Within LC-ωPBE-D3(BJ)/SMD//B3LYP-D4, the reaction of HF with GaCl2(H2O)–NHGa(OH)2(H2O) (model compound for GaN) that cleaves the Ga–N linkage in aqueous solution (3 additional explicit water molecules, 1 M etchant, pathway in which the metal first binds the incoming group) (remark: this method missed its lab check; the metal has fewer neighbors than in many solids, so may react far more easily than its film; the metal may hold too few waters; ωB97M-V's barriers on metals are below measured ones; forms with a further bridge, which can be much lower, were left out) is found to have a Gibbs free energy barrier at 25 °C (largest rise from the reactants or any preceding minimum) of 65.5 kJ/mol and a base-10 logarithm of the per-bond Eyring rate in s⁻¹ at 25 °C and an etchant concentration of 1 mol L⁻¹ of 1.3. the aqueous cleavage of the Al-O bond of Al(OH)2(H2O)-OAl(OH)2(H2O) (a cluster model of Al2O3) by HCl (3 further explicit waters, etchant at 1 mol/L, its parts already together, a path on which the metal first binds the new group) was studied in ωB97M-V/SMD//B3LYP-D4 (remark: this method missed its lab check; the vibrations don't confirm a saddle; the metal has fewer neighbors than in many solids, so may react far more easily than its film; the metal may hold too few waters; ωB97M-V's barriers on metals are below measured ones; forms with a further bridge, which can be much lower, were left out), where its Gibbs free energy barrier at 25 °C (largest rise from the reactants or any preceding minimum) equals 52.4 kJ/mol and its base-10 logarithm of the per-bond Eyring rate in s⁻¹ at 25 °C and a pre-associated etchant concentration of 1 mol L⁻¹ equals 3.6. the aqueous cleavage of the Si-O bond of Si(CH3)(OH)2-OSiH3 (a cluster model of a low-k organosilicate) by H2O2 (keeping its O-O bond) (1 M etchant, 3 more waters treated explicitly, associative channel) was studied in LC-ωPBE-D3(BJ)/SMD//B3LYP-D4 (remark: this method missed its lab check), where its Gibbs free energy barrier at 25 °C (largest rise from the reactants or any preceding minimum) equals 104.0 kJ/mol and its base-10 logarithm of the per-bond Eyring rate in s⁻¹ at 25 °C and an etchant concentration of 1 mol L⁻¹ equals -5.4. the aqueous cleavage of the Si-H bond of Si-H at a corner of a ten-atom cage cut from silicon and capped with H, as on a (111) face (a cluster model of silicon) by OH⁻ with N(CH3)4⁺ (3 extra explicit H2O, [preassociated etchant] = 1 M, associative mechanism) was studied in ωB97M-V/SMD//B3LYP-D4 (remark: this method missed its lab check), where its Gibbs free energy barrier at 25 °C (largest rise from the reactants or any preceding minimum) equals 70.1 kJ/mol and its base-10 logarithm of the per-bond Eyring rate in s⁻¹ at 25 °C and a pre-associated etchant concentration of 1 mol L⁻¹ equals 0.5. Al–P bond scission in Al(OH)2(H2O)-PH2, a molecular model of AlP, via acidic hydrolysis with H3O⁺ in water (hydrolytic pathway, 1 M etchant, 3 added explicit waters) was studied in ωB97M-V/SMD//B3LYP-D4 (remark: this method missed its lab check; the metal has fewer neighbors than in many solids, so may react far more easily than its film; the metal may hold too few waters; ωB97M-V's barriers on metals are below measured ones), where its Gibbs free energy barrier at 25 °C (largest rise from the reactants or any preceding minimum) equals 40.9 kJ/mol and its base-10 logarithm of the per-bond Eyring rate in s⁻¹ at 25 °C and an etchant concentration of 1 mol L⁻¹ equals 5.6. Within r²SCAN-D4/SMD//B3LYP-D4, the reaction Si(OH)3-OH + H2O (Si–O cleavage, aq) (neat H₂O, associative path, 4 added explicit H₂O) (remark: this method missed its lab check) is found to have a Gibbs free energy barrier at 25 °C (largest rise from the reactants or any preceding minimum) of 72.8 kJ/mol and a log₁₀(k_TST/s⁻¹) per bond (pure H₂O, 25 °C) of 0.0. Within r²SCAN-D4/SMD//B3LYP-D4, H3O⁺-assisted Si–O bond scission of Si(OH)F2-OH by aqueous H3PO4 (3 extra explicit H2O, [preassociated etchant] = 1 M, associative mechanism) (remark: this method missed its lab check) is found to have a Gibbs free energy barrier at 25 °C (largest rise from the reactants or any preceding minimum) of 44.2 kJ/mol and a base-10 logarithm of the per-bond Eyring rate in s⁻¹ at 25 °C and a pre-associated etchant concentration of 1 mol L⁻¹ of 5.0. Within PBE0-D3(BJ)/SMD//B3LYP-D4, NH3-promoted Si–N hydrolysis of the silicon nitride model cluster Si(NHSiH3)(NH2)2-NH2 in water (with 3 extra explicit water molecules and 1 M etchant, via an associative route other than the lowest route identified) (remark: this method missed its lab check; ωB97M-V's Si-N barriers are far below those from measured etch rates) is found to have a Gibbs free energy barrier at 25 °C (largest rise from the reactants or any preceding minimum) of 57.8 kJ/mol. the aqueous etch step in which HF2⁻ breaks the Si-O bond of the Al-silicate cluster SiF3-OAl(OH)2(H2O) (1 M etchant, 3 more waters treated explicitly, associative channel) was studied in r²SCAN-D4/SMD//B3LYP-D4 (remark: this method missed its lab check; another path, with a much lower barrier, may be taken instead; the metal has fewer neighbors than in many solids, so may react far more easily than its film; the metal may hold too few waters; forms with a further bridge, which can be much lower, were left out), where its Gibbs free energy barrier at 25 °C (largest rise from the reactants or any preceding minimum) equals 43.6 kJ/mol and its base-10 logarithm of the per-bond Eyring rate in s⁻¹ at 25 °C and an etchant concentration of 1 mol L⁻¹ equals 5.2. Si–N bond cleavage in the silicon nitride cluster model Si(NHSiH3)2(NH2)-NHSiH3 by F⁻ with NH4⁺ in aqueous solution (3 extra explicit H2O, [preassociated etchant] = 1 M, associative mechanism) was studied in PBE0-D3(BJ)/SMD//B3LYP-D4 (remark: this method missed its lab check; probably overstates the barrier, as another protonated group would leave first; ωB97M-V's Si-N barriers are far below those from measured etch rates), where its Gibbs free energy barrier at 25 °C (largest rise from the reactants or any preceding minimum) equals 51.4 kJ/mol and its base-10 logarithm of the per-bond Eyring rate in s⁻¹ at 25 °C and a pre-associated etchant concentration of 1 mol L⁻¹ equals 3.8. the aqueous cleavage of the Cd-S bond of Cd(OH)(H2O)2-SH (a cluster model of CdS) by acid hydrolysis with H3O⁺ (3 further explicit waters, etchant at 1 mol/L, hydrolysis) was studied in ωB97M-V/SMD//B3LYP-D4 (remark: this method missed its lab check; the metal has fewer neighbors than in many solids, so may react far more easily than its film; the metal may hold too few waters; ωB97M-V's barriers on metals are below measured ones), where its Gibbs free energy barrier at 25 °C (largest rise from the reactants or any preceding minimum) equals 53.2 kJ/mol and its base-10 logarithm of the per-bond Eyring rate in s⁻¹ at 25 °C and an etchant concentration of 1 mol L⁻¹ equals 3.5. Within LC-ωPBE-D3(BJ)/SMD//B3LYP-D4, the aqueous-phase water attack that cleaves the Si-O bond of a low-k carbon-doped oxide model (the Si(CH3)(OH)2-OSiH3 cluster) (neat H₂O, associative path, 6 added explicit H₂O) (remark: this method missed its lab check) is found to have a Gibbs free energy barrier at 25 °C (largest rise from the reactants or any preceding minimum) of 101.8 kJ/mol and a log₁₀(k_TST/s⁻¹) per bond (pure H₂O, 25 °C) of -5.0. the aqueous cleavage of the Si-H bond of SiH3-H by HF with H3O⁺ (3 extra explicit H2O, [preassociated etchant] = 1 M, direct route, no adduct) was studied in DLPNO-CCSD(T)/CBS//B3LYP-D4 plus ωB97M-V/SMD solvation (remark: this method missed its lab check), where its Gibbs free energy barrier at 25 °C (largest rise from the reactants or any preceding minimum) equals 104.5 kJ/mol and its base-10 logarithm of the per-bond Eyring rate in s⁻¹ at 25 °C and a pre-associated etchant concentration of 1 mol L⁻¹ equals -5.5. Within PBE0-D3(BJ)/SMD//B3LYP-D4, the aqueous reaction Si(NH2)(OH)2-NH2 + H2PO4⁻ (Si–N scission, SiN_x cluster model) (1 M etchant, 3 more waters treated explicitly, associative channel) (remark: this method missed its lab check; ωB97M-V's Si-N barriers are far below those from measured etch rates) is found to have a Gibbs free energy barrier at 25 °C (largest rise from the reactants or any preceding minimum) of 27.4 kJ/mol and a base-10 logarithm of the per-bond Eyring rate in s⁻¹ at 25 °C and an etchant concentration of 1 mol L⁻¹ of 8.0. Within LC-ωPBE-D3(BJ)/SMD//B3LYP-D4, the aqueous cleavage of the Si-Si bond of Si(SiH3)(OH)2-SiH3 (a cluster model of silicon) by HF (2 further explicit waters, etchant at 1 mol/L, associative path) (remark: this method missed its lab check) is found to have a Gibbs free energy barrier at 25 °C (largest rise from the reactants or any preceding minimum) of 99.7 kJ/mol and a base-10 logarithm of the per-bond Eyring rate in s⁻¹ at 25 °C and an etchant concentration of 1 mol L⁻¹ of -4.7. Within r²SCAN-D4/SMD//B3LYP-D4, the aqueous cleavage of the Si-O bond of Si(OH)F2-OH by two HF (with 3 extra waters treated explicitly, 1 mol L⁻¹ preassembled etchant, via an associative path other than the lowest path identified) (remark: this method missed its lab check) is found to have a Gibbs free energy barrier at 25 °C (largest rise from the reactants or any preceding minimum) of 32.7 kJ/mol. the reaction of HF with Si(OH)3–OSi(OH)3 (model compound for SiO2) that cleaves the Si–O linkage in aqueous solution (1 additional explicit water molecule(s), 1 M etchant, competing associative route other than the lowest path found) was studied in ωB97M-V/SMD//B3LYP-D4 (remark: this method missed its lab check), where its Gibbs free energy barrier at 25 °C (largest rise from the reactants or any preceding minimum) equals 73.0 kJ/mol. the aqueous cleavage of the Si-C bond of Si(OH)3-CH2Si(OH)3 (a cluster model of SiC or SiCO) by acid hydrolysis with H3O⁺ (3 further explicit waters, etchant at 1 mol/L, dissociative path) was studied in r²SCAN-D4/SMD//B3LYP-D4 (remark: this method missed its lab check; probably too high, as the hydronium must stay beside the bond), where its Gibbs free energy barrier at 25 °C (largest rise from the reactants or any preceding minimum) equals 143.6 kJ/mol and its base-10 logarithm of the per-bond Eyring rate in s⁻¹ at 25 °C and an etchant concentration of 1 mol L⁻¹ equals -12.4. Within ωB97M-V/SMD//B3LYP-D4, the Si-O bond cleavage of cluster Si(C6H5)(OH)2-OSiH3 (modelling a low-k film or a silane monolayer) by aqueous HF with H3O⁺ (3 extra explicit H2O, [preassociated etchant] = 1 M, associative mechanism) (remark: this method missed its lab check) is found to have a Gibbs free energy barrier at 25 °C (largest rise from the reactants or any preceding minimum) of 53.4 kJ/mol and a base-10 logarithm of the per-bond Eyring rate in s⁻¹ at 25 °C and a pre-associated etchant concentration of 1 mol L⁻¹ of 3.4. wet-etch cleavage of the Si–P bond of SiF3–PH2 (Si:P cluster model) by OH⁻(aq) (1 M etchant, 3 more waters treated explicitly, associative channel) was studied in r²SCAN-D4/SMD//B3LYP-D4 (remark: this method missed its lab check), where its Gibbs free energy barrier at 25 °C (largest rise from the reactants or any preceding minimum) equals 52.7 kJ/mol and its base-10 logarithm of the per-bond Eyring rate in s⁻¹ at 25 °C and an etchant concentration of 1 mol L⁻¹ equals 3.6. Within LC-ωPBE-D3(BJ)/SMD//B3LYP-D4, the reaction of H3PO4 with Si(OH)2F–OSi(OH)3 (model compound for SiO2) that cleaves the Si–O linkage in aqueous solution (no extra explicit H2O, [etchant] = 1 M, associative mechanism) (remark: this method missed its lab check) is found to have a Gibbs free energy barrier at 25 °C (largest rise from the reactants or any preceding minimum) of 56.9 kJ/mol and a base-10 logarithm of the per-bond Eyring rate in s⁻¹ at 25 °C and an etchant concentration of 1 mol L⁻¹ of 2.8. Within r²SCAN-D4/SMD//B3LYP-D4, the aqueous reaction ZrF3-OSi(OH)3 + HCl (Zr–O cleavage, Zr silicate cluster model) (with 3 extra explicit solvent waters and 1 molar etchant (already assembled), an alternative to the lowest-lying pathway found, new ligand first attaches to the metal center) (remark: this method missed its lab check; the metal has fewer neighbors than in many solids, so may react far more easily than its film; the metal may hold too few waters; ωB97M-V's barriers on metals are below measured ones; forms with a further bridge, which can be much lower, were left out) is found to have a Gibbs free energy barrier at 25 °C (largest rise from the reactants or any preceding minimum) of 41.9 kJ/mol. SiCN etching by aqueous HF2⁻ plus NH4⁺ (cluster Si(CH3)2(NH2)-NHSiH3, Si-N bond broken) (3 extra explicit H2O, [preassociated etchant] = 1 M, associative mechanism) was studied in ωB97M-V/SMD//B3LYP-D4 (remark: this method missed its lab check; probably overstates the barrier, as another protonated group would leave first; ωB97M-V's Si-N barriers are far below those from measured etch rates), where its Gibbs free energy barrier at 25 °C (largest rise from the reactants or any preceding minimum) equals 33.2 kJ/mol and its base-10 logarithm of the per-bond Eyring rate in s⁻¹ at 25 °C and a pre-associated etchant concentration of 1 mol L⁻¹ equals 7.0. Within PBE0-D3(BJ)/SMD//B3LYP-D4, nucleophilic cleavage of the Si–O bond of SiF3–OTi(OH)3, a molecular model of titanium silicate, by the F⁻ ion in water (with 3 extra explicit water molecules and 1 M etchant, via an associative route other than the lowest route identified) (remark: this method missed its lab check; the metal has fewer neighbors than in many solids, so may react far more easily than its film; the metal may hold too few waters; forms with a further bridge, which can be much lower, were left out) is found to have a Gibbs free energy barrier at 25 °C (largest rise from the reactants or any preceding minimum) of 58.4 kJ/mol.